An O atom (bonded to 2 In and 1 Zn at 1.91 to 2.11 Å) in amorphous mixed oxide of indium, gallium and zinc in the atomic proportions 3:1:1 (defect-free, melt-quenched sample 1) was studied in LAK on r²SCAN geometries (remark: such values missed their lab check; a learned potential made the glass), where its ¹⁷O quadrupolar coupling constant C_Q equals 4.62 MHz. The reaction O-[C3H9Si]* + Ru(EtCp)(dmpd) → O-Ru(EtCp)* + [C3H9Si]dmpd (Ru(EtCp)(dmpd) = (2,4-dimethylpentadienyl)(ethylcyclopentadienyl)ruthenium) at a full inhibitor layer of (dimethylamino)trimethylsilane (bound by SiMe3(NMe2) + H* → SiC3H9* + C2H7N; 0.7 per nm²) on amorphous SiO2 with a methylated surface, used as a model of SiOCH, having 2.8 Si-CH3 and 1.4 OH per square nanometer (1.45 nm² surface unit cell, gas-phase pressure of 10 Pa) was studied in transition-state theory on r²SCAN+rVV10 (remark: not checked against measurements; one patch of a glass that a learned potential made; the slab may have a lower form; with estimated vibrations), where its log10 of the net rate per site in s⁻¹ at 150 °C, ignoring competing reactions equals -32.0, its log10 of the net rate per site in s⁻¹ at 250 °C, ignoring competing reactions equals -26.2 and its log10 of the net rate per site in s⁻¹ at 350 °C, ignoring competing reactions equals -22.2. hydrolytic cleavage of the silicon–germanium bond of the SiGe model compound Si(GeH3)F2-GeH3 by H2O in an aqueous medium (microsolvated by 3 additional waters, in pure water, associative channel) was studied in LC-ωPBE-D3(BJ)/SMD//B3LYP-D4 (remark: this method missed its lab check), where its free energy of the pre-reaction complex with respect to the isolated reactants at 25 °C equals 21.9 kJ mol⁻¹, its free energy of TS1 with respect to the isolated reactants at 25 °C (Si–O formation with 2 H transfers) equals 49.0 kJ mol⁻¹, its Gibbs free energy of the first intermediate (adduct) relative to the separated reactants at 25 °C equals 28.1 kJ mol⁻¹, its Gibbs free energy of TS2 (Si–Ge bond cleavage) relative to the separated reactants at 25 °C equals 77.5 kJ mol⁻¹, its ΔG(IM2) relative to isolated reactants (bond cleaved, new group on central atom, T = 25 °C) equals 59.3 kJ mol⁻¹ and its ΔG(separated reactants → product complex) at 25 °C equals -84.6 kJ mol⁻¹. Within r²SCAN+rVV10, a freestanding HfO2 membrane with (100) faces and 6 cation layers, derived from the monoclinic P21/c polymorph (2 × (O → 2 F) per face per cell, cell area 27 Å²) (remark: not checked against measurements) is found to have a mean bond length of surface fluorine with 2 cation neighbours of 2.13 Å, a mean Bader charge qB of μ_2-F at the surface of -0.74 e, a mean bond length of surface oxygen with 4 cation neighbours of 2.19 Å and a mean Bader charge qB of μ_4-O at the surface of -1.34 e. Within DD-r²SCAN + one-dimensional multiphonon theory with HSE06 coupling, an Ir_Ga center in InGaZnO4 in P2/m (cation-ordered structure, total magnetic moment 1 μB for q = +1 and 2 μB for q = 0) (remark: a lower electronic state was found; from an extrapolated curve; such values missed their lab check badly, and real capture can be far faster) is found to have an electron trapping cross-section at 300 K, direct multiphonon mechanism, trap charge +1 before capture of 7.5e-14 cm². Within RPBE//rev-vdW-DF2, surface-adsorbed cyclo-CH(SiH)CHCHCHCH on Si-terminated, (10-11)-oriented hexagonal MoSi2 (remark: the same calculation in rev-vdW-DF2 missed its lab check) is found to have a formation energy E_f with respect to gaseous SiH4, CH4 and H2 of 6.01 eV. substitutional N on the O site in amorphous Ga-Zn-O (Ga:Zn = 1:2) (at an O site with original Zn–O bond lengths of 1.96, 1.97, 1.99 and 2.00 Å) was studied in DFT-r2SCAN (remark: a learned potential made the glass; not checked against measurements, and a related check on crystals missed; the RPA puts such levels lower in energy; one site in one model), where its E_CBM - E(1+/1-) equals 1.21 eV. A Ga atom (bonded to 5 O at 1.89 to 2.01 Å) in amorphous In-Ga-Zn oxide (In:Ga:Zn = 4:2:3) (defect-free, quenched sample 4) was studied in DFT-r2SCAN (remark: such values missed their lab check; a learned potential made the glass), where its gallium-71 quadrupolar coupling C_Q equals 13.2 MHz and its electric-field-gradient (EFG) asymmetry η equals 0.74. Zr-doped SrTiO3 perovskite (1 Zr replacing Ti per 4 f.u.) ((001) film coherently strained to LaNiO3, space group P4, pseudocubic axes a ≤ b, single domain, 0 K, constant strain) was studied in DFT (LDA) (remark: the same calculation in r2SCAN+rVV10 missed its lab check; for one orientation of the dopants; the cell is polar, so this may be a frozen ferroelectric's response; omits the quantum motion that keeps real SrTiO3 non-polar), where its average total (electronic + ionic) dielectric constant equals 46.4, its out-of-plane static dielectric constant equals 41.2, its static dielectric constant ε0 in the a direction equals 49.0, its b-axis static k value equals 49.0 and its static εr along c equals 41.2. Within rev-vdW-DF2, the reaction Al(CH3CH(CH2)CH3)(CH3CH(CH3)O)* → Al(CH3CH(CH3)O)* + CH3CH(CH2)CH3* on Al-terminated γ-TiAl(110) is found to have a r(Al···C) of the scissile bond in the transition structure of 2.51 Å, a ν‡ (magnitude of the imaginary frequency, fixed slab) of 7 cm^-1, a Q_ads^TS (Bader, net) of -0.84 e and a zero-point energy correction to the forward activation energy of -0.03 eV. A freestanding 1.11-nm-thick (0001)-oriented thin film of MoP in P-6m2 (thickness 7 atomic layers, two Mo-terminated surfaces, plus an ordered top-side N adlayer, areal density 5.5 at./nm², T = 300 K, I ∥ [11-20]) was studied in RPBE on rescaled r²SCAN geometries (remark: not checked against measurements), where its G_ball/W (ΔEF = -0.2 eV) equals 7.16 G₀/nm, its G_ball/W (ΔEF = -0.1 eV) equals 6.96 G₀/nm, its G_ball/W (ΔEF = +0.1 eV) equals 6.03 G₀/nm and its G_ball/W (ΔEF = +0.2 eV) equals 4.96 G₀/nm. the reaction Al(hfac)(CH3)* → Al(CH3)* + hfac* on Rh(211) (hfac: hexafluoroacetylacetonate) was studied in harmonic transition-state theory on rev-vdW-DF2 (remark: this method missed its lab check on barriers), where its decadic logarithm of the forward rate coefficient in s⁻¹ at 200 °C equals 0.8, its decadic logarithm of the forward rate coefficient in s⁻¹ at 300 °C equals 3.1, its decadic logarithm of the forward rate coefficient in s⁻¹ at 400 °C equals 4.7 and its 300 °C reverse rate constant per site at unit coverages, log10(k/s⁻¹) equals 8.1. the reaction RhCp(CO)2* → RhCp(CO)* + CO* on Al/Rh-terminated RhAl(110) was studied in r²SCAN+rVV10//rev-vdW-DF2 (remark: this method puts whole depositions too far uphill), where its reaction energy with each species adsorbed separately equals -0.73 eV. Within DFT-r2SCAN, chlorine at the coincidence-lattice interface of molybdenum (110) with the nitrogen-terminated (0001) face of WC-type TaN (areal solute density 1/1.05 nm⁻², commensurate 15:14 surface cells, θ = 0.4°, ε(TaN) = 1.4%, -0.7%) (remark: this method missed its lab check; an idealized interface, with no sites tried inside the TaN; the fracture surfaces are metastable; the host has moments that may be an artifact) is found to have a Rice-Wang ΔW_sep per solute, solute retained on the cleaved TaN surface (< 0 embrittling) of -5.37 eV and a change in Griffith work of interfacial separation due to the solute, per unit area, solute on the TaN free surface after cleavage of -0.82 J/m². Within DFT-r2SCAN, C located at the Σ5 (001) twist grain boundary of fcc Cu (one solute per 0.64 nm² of boundary area) (remark: this method missed its lab check) is found to have an E_seg,min (from a bulk Cu interstitial site, negative if bound) of -0.87 eV. Interstitial W in cubic SrTiO3 in Pm-3m (in the growth that favours it most, with chemical potentials relative to the elements of 0 eV for W) was studied in r²SCAN with HSE06 band edges (remark: a lower state may be missing; not converged with the cell's size; not checked against measurements), where its charge-state +2 formation energy (EF at the VB maximum) equals 1.59 eV. GaAs in F-43m (under (111)[-1-12] shear, all other stress components relaxed) was studied in RPBE, where its true shear stress at a shear strain of 21% equals 7.22 GPa, its true shear stress at a shear strain of 24.5% equals 7.89 GPa, its true shear stress at a shear strain of 28% equals 8.13 GPa and its true shear stress at a shear strain of 31.5% equals 7.92 GPa. Within rev-vdW-DF2, the reaction BHBr2* → BHBr* + Br* on W(110) (remark: this method missed its lab check) is found to have an activation energy from the adsorbed reactant of 0.05 eV and an ETS − E(gas-phase reactant) of -2.77 eV. Within r²SCAN with HSE06 band edges, a Ba_C center in 4H-SiC (Wyckoff 2b site, 4-fold coordinated by Si, mean neighbour distance 1.88 Å) (remark: a charge may not be stable; such peaks were too low in GaN) is found to have an emission peak energy for radiative hole capture in charge state +1 of 1.72 eV. Within r²SCAN+rVV10, a gain peak (mostly the rock of CH3 bonded to N) in the infrared difference spectrum (after less before, reacting groups only, field normal to the surface, 20 cm-1 line width) of the step Ge-H* + SiMe3(NMe2) → Ge-NMe2* + SiHMe3 on Ge(100)-(2×1), with one H on each dimer atom (1.3 nm² cell) (remark: not checked against measurements; this method's intensities are noisy on Si and Ge, and weak ones by twofold or more; the product may have lower forms) is found to have an IR intensity gained per cell (single-line equivalent at equal height) of 1.4 km/mol. the reaction CH3N(CH3)CCH2* → CH3N(CH3)CCH* + H* on Al/Ni-terminated NiAl(110) was studied in harmonic transition-state theory on optB88-vdW//rev-vdW-DF2 (remark: the same calculation in rev-vdW-DF2 missed its lab check on barriers), where its decadic logarithm of the forward rate coefficient in s⁻¹ at 200 °C equals 6.3, its decadic logarithm of the forward rate coefficient in s⁻¹ at 300 °C equals 7.7, its decadic logarithm of the forward rate coefficient in s⁻¹ at 400 °C equals 8.8 and its 300 °C reverse rate constant per site at unit coverages, log10(k/s⁻¹) equals 6.7. An In atom (bonded to 5 O; 3.32 Å from the defect) at interstitial H (charge -1; as H on metal; nearest metals In at 1.9 Å, In at 2.0 Å, Zn at 3.1 Å, Zn at 3.2 Å and In at 3.3 Å) in amorphous In-Ga-Zn oxide (In:Ga:Zn = 2:1:2) was studied in HSE06 on r²SCAN geometries (remark: such values missed their lab check, which had only other elements; a learned potential made the glass; the structure isn't a minimum in HSE06; usually not the lowest form at this charge), where its ¹¹⁵In nuclear quadrupole coupling constant (C_Q) equals 290 MHz. Within RPBE-D3//r²SCAN+rVV10, H2S adsorbed on Si(111), with one OH on each top Si atom (coverage 0.87 per nm², intact) (remark: not checked against measurements; an idealized termination) is found to have an adsorption energy, defined as E(adsorbate/surface) − E(surface) − E(free adsorbate) of -0.41 eV. Ge–H bond scission by NH2O⁻(aq) in the GeH(GeH3)2-H cluster model of germanium (direct mechanism with no adduct intermediate, 3 additional explicit waters, etchant concentration 1 mol/L) was studied in PBE0-D3(BJ)/SMD//B3LYP-D4 (remark: this method missed its lab check), where its free energy of the pre-reaction complex with respect to the isolated reactants at 25 °C equals 20.1 kJ mol⁻¹, its ΔGTS relative to the free reactants at 25 °C (Ge–O formed, Ge–H broken, 2 H transferred) equals 126.8 kJ mol⁻¹ and its ΔG(separated reactants → product complex) at 25 °C equals 38.6 kJ mol⁻¹. cyclo[C(CCH3)CHCH(O)CHCH] adsorbed on Ru(10-11) was studied in rev-vdW-DF2 (remark: this method missed its lab check), where its formation energy E_f with respect to gaseous CH4, H2O and H2 equals 5.27 eV. Within rev-vdW-DF2, an ordered monolayer of the thiol C6H6S (R-SH → RS* + ½ H2, R = phenyl) on bare TiN(100) (4.48 molecules per nm², 2 per cell) (remark: this kind of calculation missed its lab check; such changes were mostly too negative) is found to have a ΔWF upon coating of 0.59 eV. A Sn_B center in zinc-blende BP in F-43m (N_defect = 1e20 cm^-3, charge state +1, free-carrier scattering omitted) was studied in r²SCAN + T-matrix and Boltzmann transport (remark: this method missed its lab check on dopants that give free carriers), where its lattice thermal conductivity at 300 K with defect scattering from the mass difference only equals 138 W/m·K and its lattice thermal conductivity κL at 300 K including only the force-constant perturbation of the defect equals 270 W/m·K. Within DFT-r2SCAN, a V_Ga center in beta-Ga2O3 in C2/m (on Ga bonded to 4 O at 1.84 Å on average, magnetization 2 μB per cell at charge -1 and 1 μB per cell at charge -2, not the lowest-energy form at charge -1) (remark: one charge is never the lowest (negative U); from an extrapolated curve; such barriers missed their lab check, and real ones can be far lower) is found to have a height of the crossing point above the initial-state minimum in the configuration coordinate diagram, electron capture at q = -1 of 0.52 eV and a Marcus barrier for conduction-band electron capture by the -1 charge state of 0.69 eV. Within r²SCAN+rVV10//rev-vdW-DF2, the reaction 8 IrSi(s) + Si2H6(g) → 2 Ir4Si5(s) + 3 H2(g) (remark: not checked against measurements) is found to have an electronic contribution to the reaction energy of -1.64 eV, a ΔrG at 200 °C, pi = 1 bar for every gas of -2.42 eV, a ΔrG at 300 °C, pi = 1 bar for every gas of -2.56 eV and a ΔrG at 400 °C, pi = 1 bar for every gas of -2.71 eV. Fe on Al's site in α-Al2O3 in R-3c (charge +1, spin 1, about C1 symmetry, nucleus: O with 3 Al at 1.89 to 2.01 Å and 1 Fe at 1.91 Å, 1.91 Å from the atom with the most spin) was studied in r²SCAN on HSE06 geometries, where its ¹⁷O quadrupole coupling constant equals -4.08 MHz and its Voronoi spin population of the atom equals 0.005 electrons. Within r²SCAN+rVV10, wurtzite GaN with In on 16.7% of the cation sites ((0001) film at -3% biaxial strain, one quasi-random Ga40In8N48 cell) (remark: the same calculation in HSE06 missed its lab check) is found to have a calculated energy band gap (counting any defect levels) of 1.80 eV. Within HSE06 on r²SCAN+rVV10 geometries, polar orthorhombic (Pca21) HfO2 with Ca on 3.12% of the cation sites and compensating vacancies on 1.56% of the O sites (clamped to the polar phase's (001) plane at +2% biaxial strain, in its own lowest orientation, one quasi-random Hf31CaO63 cell) (remark: not checked against measurements) is found to have a calculated energy band gap (counting any defect levels) of 5.25 eV.